Simulation summary

| formula | space group | functional | result |
|---|---|---|---|
| rubidium aluminum tungstate (RbAlW2O8) | P-3m1, trigonal | HSE06 | calculated least direct gap 6.31 eV; calculated band gap with spin-orbit coupling 6.28 eV; calculated least direct gap with spin-orbit coupling 6.28 eV |
| Au5Si2Bi2 | P-1, triclinic | r2SCAN | states at the Fermi level per eV per atom of its element (Au 5d) 0.079; states at the Fermi level per eV per atom of its element (Si 3p) 0.40; states at the Fermi level per eV per atom of its element (Bi 6s) 0.019; states at the Fermi level per eV per atom of its element (Bi 6p) 0.42 |
| UCe2Li3Se6 | C2/m, monoclinic | r2SCAN | volume 25.2 Å³ per atom |
| MgRb4F6 | R-3c, rhombohedral | r2SCAN | energy of formation -3.16 eV per atom |
| CsAuP | Cmce | r2SCAN+rVV10 | hole mass (along a) 0.49 m_e; hole mass (along c) 0.56 m_e |
| Mo5W2 | R-3m, rhombohedral | r2SCAN | mean Bader charge (W) -0.18 e; mean Bader charge (Mo) 0.07 e |
| AgMgSc2 | P4/mmm, tetragonal | r2SCAN | interband ε2 (0.5 eV) 48; interband ε2 (0.75 eV) 27; interband ε2 (1 eV) 24; interband ε2 (1.25 eV) 17; interband ε2 (1.5 eV) 17; interband ε2 (2 eV) 13 |
| DyGa | Cmcm | r2SCAN | site moments without 4f moments (Dy) 0.09 μB |
| SrMgAu2In | I-4m2 | r2SCAN | absorption of a small sphere in water (400 to 700 nm) 30 μm²/μm³; absorption of a small sphere in water (700 to 1350 nm) 4.3 μm²/μm³ |
| GaTi4C2P | P-6m2, hexagonal | r2SCAN | calculated band gap 0.00 eV |
| Sn3Ti5S | P6_3/mcm, hexagonal | r2SCAN | electrons per atom (filled shells, Ti 3d) 3.0; band centre from the Fermi level (filled shells, Ti 3d) -1.74 eV; electrons per atom (filled shells, Sn 5s) 1.4; band centre from the Fermi level (filled shells, Sn 5s) -8.11 eV; electrons per atom (filled shells, Sn 5p) 3.1; band centre from the Fermi level (filled shells, Sn 5p) -3.02 eV |
| InAlB2O6 | R-3, rhombohedral | r2SCAN | hole mass (in the ab plane) 2.9 m_e; hole mass (along c) 4.5 m_e |
| In2Mg2LaBa | P-3m1, trigonal | r2SCAN | elastic constant (C11) 88.6 GPa; elastic constant (C12) 17.2 GPa; elastic constant (C13) 14.6 GPa; elastic constant (C33) 51.9 GPa; elastic constant (C44) 18.4 GPa; elastic constant (C14) -0.2 GPa |
| LaYRu2Si2 | P4mm | r2SCAN | unscreened plasma energy of free electrons 2.82 eV; least unscreened plasma energy over polarisations 2.61 eV; lowest plasmon 8.37 eV; sunlight absorbed by an opaque piece 51 %; daylight through a 10 nm film 28 %; width of hyperbolic range 0.00 eV |
| SnRu2LaP | P4/nmm, tetragonal | r2SCAN | electrons per atom (filled shells, La 5d) 2.1; band centre from the Fermi level (filled shells, La 5d) -2.73 eV; electrons per atom (filled shells, La 4f) 0.2; band centre from the Fermi level (filled shells, La 4f) -1.72 eV; electrons per atom (filled shells, Ru 4d) 7.5; band centre from the Fermi level (filled shells, Ru 4d) -2.35 eV |
| Ga4In3AgBa2 | P-4m2, tetragonal | r2SCAN | resistivity times mean free path along worst axis 39.5 ×10⁻¹⁶ Ω m² |
| Pu3MgTl2O12 | C2/m, monoclinic | HSE06 | calculated least direct gap 2.58 eV |
| Ba2PdAs2O8 | C2/m, monoclinic | r2SCAN | elastic constant (C11) 99.8 GPa; elastic constant (C12) 45.0 GPa; elastic constant (C13) 31.3 GPa; elastic constant (C22) 138 GPa; elastic constant (C23) 28.4 GPa; elastic constant (C33) 84.2 GPa |
| SrPd2SbAs | I4/mmm | r2SCAN | plasma frequency 3.79 eV; rms Fermi velocity 5.73 ×10⁵ m/s; resistivity times mean free path 21.7 ×10⁻¹⁶ Ω m²; lowest plasma frequency 1.95 eV; highest plasma frequency 4.44 eV; resistivity times mean free path along best axis 16.1 ×10⁻¹⁶ Ω m² |
| CrY3O6 | R-3, rhombohedral | r2SCAN+U | effective density of valence states at 300 K 5.4e+20 per cm³; distance to the next valence band of its spin 0.00 eV; distance to the valence top of the other spin 1.14 eV |
| Ni4Sc3Si4 | Immm, orthorhombic | r2SCAN | resistivity times mean free path along worst axis 32.7 ×10⁻¹⁶ Ω m²; spin polarisation of current 18 % |
| C2H10K4N2OPbSe4 | P-1, triclinic | r2SCAN+rVV10 shifted to the HSE06 gap | refractive index at 589 nm (at 46° from c) 2.19; refractive index at 589 nm (at 31° from b) 2.26; refractive index at 589 nm (at 44° from a) 2.56 |
| Cr2KO4 | P2/m, monoclinic | r2SCAN+U | states at the Fermi level 0.41 per eV per atom |
| C14H14AgClN4O4 | P-1 | r2SCAN+rVV10 | electrons per atom (filled shells, Ag 4d) 9.8; band centre from the valence band top (filled shells, Ag 4d) -2.04 eV; electrons per atom (filled shells, C 2p) 2.8; band centre from the valence band top (filled shells, C 2p) -5.22 eV; electrons per atom (filled shells, O 2p) 4.7; band centre from the valence band top (filled shells, O 2p) -3.98 eV |
| Ga2LaBr5 | C2/c, monoclinic | r2SCAN+rVV10 | energy above hull 139 meV/atom; cohesive energy 3.54 eV/atom; density 4.16 g/cm³ |
| Ir2RhMg3Y3 | P-62m, hexagonal | r2SCAN | permittivity at 633 nm (ε1) -3.8; permittivity at 633 nm (ε2) 21 |
| BaSCl | Immm, orthorhombic | r2SCAN+SOC | valence spin splitting 0.00 meV; valence spin splitting coefficient α 0.00 eV Å; conduction spin splitting 0.00 meV; conduction spin splitting coefficient α 0.00 eV Å |
| Eu2Sr2P2O | I4/mmm, tetragonal | r2SCAN+rVV10 | wavelength (dip in reflectance) 700 nm; reflectance (dip in reflectance) 21 % |
| In2Mg3Ba | C2/m, monoclinic | r2SCAN | elastic constant (C44) 21.8 GPa; elastic constant (C55) 25.0 GPa; elastic constant (C66) 28.4 GPa; elastic constant (C15) -8.1 GPa; elastic constant (C25) 1.1 GPa; elastic constant (C35) 3.7 GPa |
| AgSrSF | P4/nmm, tetragonal | r2SCAN shifted to the HSE06 gap | calculated onset above band gap 0.03 eV; onset of direct absorption at 10 per μm 3.91 eV; direct absorption at 589 nm 0.00 per μm; efficiency of an ideal solar cell 0.5 μm thick by direct absorption 14.9 % |
| Sn2UPbS6 | R3, rhombohedral | r2SCAN+rVV10 | calculated least direct gap with spin-orbit coupling 0.50 eV |
| NbMn2Sr3O9 | P-3m1, trigonal | r2SCAN+U | bulk modulus 173 GPa |